DFT results

Compound, Space group, System, Theory, Volume [Å³ per atom]
CoPtNi3Al5, P4mm, P4mm order with 18% unlike pairs, MACE-MPA-0 (machine-learned potential), 12.4